Computed values

Calculations on neutral antisite platinum on the rhodium sublattice in PtRh2 in No. 139 (27-atom cell) with r2SCAN meta-GGA yield a DOS within ~0.4 eV of E_F of 1.484 states/eV per atom.
With r2SCAN meta-GGA, we obtain for a neutral gallium-site vacancy (site 2 of 6) in AlGa6InP8 in No. 1 (32-atom cell, from the pure elements) an energy of formation of 3.08 eV.